Y5GaAl4 in P4/mmm by TASK -> computed band gap 0.00 eV
PtAg in Pmmn, No. 59 by HSE06 -> computed band gap 0.00 eV
TiV3Ru8Ni4 in I4/mmm by HSE06 -> computed band gap 0.00 eV
Ca₃Ag₂F₈ in P2/m, No. 10 by r2SCAN+D3(BJ)-ATM -> computed band gap 2.63 eV
HfTiCu(110) surface in I4mm, No. 107, t_film = 10.7 Å by AM05 -> computed band gap 0.00 eV
TiAl(101̄1) surface in R3̄m, No. 166, t_film = 10.0 Å by r2SCAN+D3(BJ)-ATM -> computed band gap 0.00 eV [experimental value: bulk TiAl (phase not stated): band gap = 0 eV (metallic, no gap)]
Ta₂Nb₂C₃(112̄0) surface in R3̄m, No. 166, t_film = 7.8 Å by PBEsol -> computed band gap 0.00 eV
TlInF₃(110) surface in C2/m, No. 12, t_film = 4.2 Å by HSEsol -> computed band gap 4.25 eV